First-principles data

PET-OMat-S (machine-learned potential) gives Cu4SnSiS6 (Cm) a V/N of 19.1 Å3/atom.